Simulation summary

Crystal & Space group & System & Theory & Remark & Result & observed \\
\hline
AuAg$_{4}$Al & Cmmm & - & LDA & doubtful: it includes the strain energy of another functional's geometry & ΔE$_{f}$ -0.1 eV per atom & - \\
Pd$_{5}$Cu$_{2}$Sb & C2/m & - & MS1 & - & N(E) within ~0.4 eV of E$_{F}$ 0.446 states/eV per atom & - \\
LaYPt$_{2}$ & Amm2 & La-site Zr, 1 out of 6 & r2SCAN+D3(BJ)-ATM & - & N(E) within ~0.4 eV of E$_{F}$ 0.655 states/eV per atom & - \\
2H-SnS$_{2}$ & - & Sn-site Pd, 1 out of 9 & DD-r2SCANH & - & computed largest energy gap near the Fermi level 2.224 eV; computed occupied-unoccupied gap 2.224 eV & undoped SnS2 (P-3m1): band gap 2.17 eV \\
NbMoS$_{4}$ & Cm & sheet, 1L & rev-vdW-DF2 & - & cleavage energy E$_{cl}$ 0.4 J m⁻² & - \\
Ca$_{4}$Zn$_{3}$Sn(10$\bar{1}$0) surface & R$\bar{3}$m & 7.5 Å thick layer & HSE06 & - & N(E) within ~0.2 eV of E$_{F}$ 0.567 states/eV per atom & - \\
CaIn2Ir4Sn4 & I-42m & - & PBEsol & without LO-TO splitting & highest Γ-point phonon frequency 241 cm-1 & - \\
CaLa2Te3 & - & (10-10) film, about 12 Å thick ({211} on the underlying cubic axes), with Ce for the outermost La & PBEsol & - & computed electronic band gap 0.0 eV & - \\
ZnInNO & Pca2$_{1}$ & neutral In antisite on the Zn site, pure-element reservoirs, 32-atom supercell & r2SCAN+D3(BJ) & - & ΔE$_{f}$ 0.7 eV & - \\
CuGaSi$_{2}$O$_{6}$ & R3 & neutral Ga antisite on the Si site (site 2 of 2), pure-element reservoirs, 40-atom supercell & HSE06 & doubtful: it includes the strain energy of another functional's geometry & ΔE$_{f}$ 2.9 eV & - \\
Co$_{2}$NiCu$_{3}$Al$_{6}$ & Cm & - & PBEsol & - & N(E) within ~0.4 eV of E$_{F}$ 0.362 states/eV per atom; spin polarization near the Fermi level -2.07 % & - \\
L12 AuCu3 & Pm-3m & In substituting for Cu, 8.33% In & r2SCAN+SOC & - & N(E) within ~0.4 eV of E$_{F}$ 0.301 states/eV per atom & - \\